DFT results

[optB86b-vdW] 5-layer stack of BN in Ab Ba Ac Ca Ac stacking, sites lettered from the bottom, anions in capitals (remark: not checked against measurements): vertical distance between the adjacent surface atomic planes of layers 1 and 2, counted from the bottom = 3.271 Å, vertical distance between the adjacent surface atomic planes of layers 2 and 3, counted from the bottom = 3.248 Å, vertical distance between the adjacent surface atomic planes of layers 3 and 4, counted from the bottom = 3.263 Å, vertical distance between the adjacent surface atomic planes of layers 4 and 5, counted from the bottom = 3.270 Å
[optB86b-vdW] 8-layer WS2 slab with the stacking sequence AbA BcB CaC AbA BcB CaC AbA BcB, sites lettered from the bottom, anions in capitals (remark: not checked against measurements): vertical distance between the adjacent surface atomic planes of layers 1 and 2, counted from the bottom = 3.067 Å, vertical distance between the adjacent surface atomic planes of layers 2 and 3, counted from the bottom = 3.064 Å, vertical distance between the adjacent surface atomic planes of layers 3 and 4, counted from the bottom = 3.064 Å, vertical distance between the adjacent surface atomic planes of layers 4 and 5, counted from the bottom = 3.064 Å, vertical distance between the adjacent surface atomic planes of layers 5 and 6, counted from the bottom = 3.064 Å, vertical distance between the adjacent surface atomic planes of layers 6 and 7, counted from the bottom = 3.065 Å
[optB86b-vdW] a stack of α-In2Se3 (fourfold side down), α-In2Se3 (fourfold side down) and α-In2Se3 (fourfold side up) (bottom to top) in AbBcA BcCaB CbAaC stacking, sites lettered from the bottom, anions in capitals (remark: not checked against measurements; rough, as the gap is nearly or fully closed): vertical distance between the adjacent surface atomic planes of layers 1 and 2, counted from the bottom = 2.915 Å, vertical distance between the adjacent surface atomic planes of layers 2 and 3, counted from the bottom = 2.920 Å
[r²SCAN+rVV10] a 4-layer stack of WSe2 in AbA BcB CaC AbA stacking, sites lettered from the bottom, anions in capitals: vertical distance between the adjacent surface atomic planes of layers 1 and 2, counted from the bottom = 3.280 Å, vertical distance between the adjacent surface atomic planes of layers 2 and 3, counted from the bottom = 3.275 Å, vertical distance between the adjacent surface atomic planes of layers 3 and 4, counted from the bottom = 3.280 Å
[r²SCAN+rVV10] a 4-layer stack of InSe in AbbA BccB CbbC BccB stacking, sites lettered from the bottom, anions in capitals: vertical distance between the adjacent surface atomic planes of layers 1 and 2, counted from the bottom = 3.118 Å, vertical distance between the adjacent surface atomic planes of layers 2 and 3, counted from the bottom = 3.160 Å, vertical distance between the adjacent surface atomic planes of layers 3 and 4, counted from the bottom = 3.166 Å
[rev-vdW-DF2] 5-monolayer MoS2 film with AbA CaC AbA CaC AbA stacking order, sites lettered from the bottom, anions in capitals (remark: not checked against measurements): vertical distance between the adjacent surface atomic planes of layers 1 and 2, counted from the bottom = 3.020 Å, vertical distance between the adjacent surface atomic planes of layers 2 and 3, counted from the bottom = 3.018 Å, vertical distance between the adjacent surface atomic planes of layers 3 and 4, counted from the bottom = 3.018 Å, vertical distance between the adjacent surface atomic planes of layers 4 and 5, counted from the bottom = 3.020 Å
[optB86b-vdW] stack of MoS2, MoS2 and WS2 (bottom to top) in AbA BcB CbC stacking, sites lettered from the bottom, anions in capitals, strained to a common lattice (remark: not checked against measurements): vertical distance between the adjacent surface atomic planes of layers 1 and 2, counted from the bottom = 3.036 Å, vertical distance between the adjacent surface atomic planes of layers 2 and 3, counted from the bottom = 3.067 Å
[rev-vdW-DF2] a 3-layer stack of MoSe2 in AbA BaB AbA stacking, sites lettered from the bottom, anions in capitals (remark: not checked against measurements): vertical distance between the adjacent surface atomic planes of layers 1 and 2, counted from the bottom = 3.165 Å, vertical distance between the adjacent surface atomic planes of layers 2 and 3, counted from the bottom = 3.165 Å
[rev-vdW-DF2] vdW trilayer of MoSe2 (AbA, bottom), WSe2 (BaB, middle) and MoSe2 (AbA, top), sites lettered from the bottom, anions in capitals, strained to a common lattice (remark: not checked against measurements): vertical distance between the adjacent surface atomic planes of layers 1 and 2, counted from the bottom = 3.170 Å, vertical distance between the adjacent surface atomic planes of layers 2 and 3, counted from the bottom = 3.170 Å
[optB86b-vdW] stack of α-In2Se3-type In2S3 (fourfold side down), α-In2Se3-type In2S3 (fourfold side up) and α-In2Se3-type In2S3 (fourfold side up) (bottom to top) in AbBcA BaCcB CbAaC stacking, sites lettered from the bottom, anions in capitals (remark: not checked against measurements; rough, as the gap is nearly or fully closed): vertical distance between the adjacent surface atomic planes of layers 1 and 2, counted from the bottom = 2.875 Å, vertical distance between the adjacent surface atomic planes of layers 2 and 3, counted from the bottom = 2.970 Å
[optB86b-vdW] 4-layer stack of GaSe in AbbA BccB CaaC AbbA stacking, sites lettered from the bottom, anions in capitals (remark: not checked against measurements): vertical distance between the adjacent surface atomic planes of layers 1 and 2, counted from the bottom = 3.213 Å, vertical distance between the adjacent surface atomic planes of layers 2 and 3, counted from the bottom = 3.209 Å, vertical distance between the adjacent surface atomic planes of layers 3 and 4, counted from the bottom = 3.212 Å
[optB86b-vdW] 4-layer stack of H-MoTe2 in AbA BcB CaC BcB stacking, sites lettered from the bottom, anions in capitals (remark: not checked against measurements): vertical distance between the adjacent surface atomic planes of layers 1 and 2, counted from the bottom = 3.444 Å, vertical distance between the adjacent surface atomic planes of layers 2 and 3, counted from the bottom = 3.447 Å, vertical distance between the adjacent surface atomic planes of layers 3 and 4, counted from the bottom = 3.445 Å